First-principles data

PBEsol ΔSCF on r2SCAN+rVV10 geometries gives a surface Ta atom (bonded to 5 N, and to F of the adsorbate; 0.7 Å below the adsorbate-free surface's top heavy atom) beside intact adsorbed hexafluorobutadiene on distorted, bare (100) slab of cubic TaN (coverage 0.65 per nm²) (remark: its lab check passed, but had no case like this; the thin slab distorts; the surface is metastable, as it has a lower form; the slab is probably too thin, so it may be 0.4 eV off; its calibration, in a metal, may not carry over; at best metastable, as a reacted form is lower) an E_B(Ta 4f7/2) (E_F = 0, calibrated to one experimental line) of 23.88 eV.
r2SCAN + T-matrix and Boltzmann transport gives C on O's site in alpha-Ga2O3 [R-3c] (charge -1, 1 unpaired electron, no free-carrier scattering, 1e20 defects/cm³) (remark: this method missed its lab check on dopants that give free carriers; leaves out scattering by the defect's spin or reorientation; the change in the bonds probably reaches beyond the atoms calculated) an average mass-only phonon-defect scattering rate at 1.5 THz of 0.00068 ns⁻¹, an average mass-only phonon-defect scattering rate at 2 THz of 0.0021 ns⁻¹, an average mass-only phonon-defect scattering rate at 3 THz of 0.0091 ns⁻¹, an average mass-only phonon-defect scattering rate at 4 THz of 0.024 ns⁻¹, an average mass-only phonon-defect scattering rate at 6 THz of 0.020 ns⁻¹ and an average mass-only phonon-defect scattering rate at 8 THz of 0.26 ns⁻¹.
r2SCAN ΔSCF on r2SCAN+rVV10 geometries gives a surface Si atom (bonded to O and 2 C, and to O of the adsorbate; 1.7 Å below the adsorbate-free surface's top heavy atom) beside reacted atomic O (turned into CH3O (with CH3 from the slab, on Si)) on a-SiO2 carrying 2.1 trimethylsilyloxy groups and 2.1 OH per square nanometre (coverage 0.69 per nm²) (remark: its lab check passed, but had no case like this; one small patch, and a learned potential made the glass; the surface is metastable, as it has a lower form; other products may be lower) a Si 2p3/2 core-level binding energy (CLBE, from the surface's pre-adsorption vacuum level, aligned to one measured peak) of 106.31 eV, a binding energy offset of the silicon 2p3/2 photoemission peak from the substrate's own peak of -2.08 eV, a Si 2p3/2 BE shift from the substrate line (initial-state part only) of -1.92 eV and a final-state term of ΔE_B(Si 2p3/2) relative to the substrate peak of -0.16 eV.
r2SCAN+rVV10 gives wurtzite-structure AlN containing 12.5 at.% zinc and 12.5 at.% germanium relative to total cations (stress-free, one quasi-random Al36Zn6Ge6N48 cell, uniform polarization reversal through the layered hexagonal structure) an average anion displacement relative to the cations of 1.211 Å and an average dynamical charge per anion along the switching path of -2.98 e.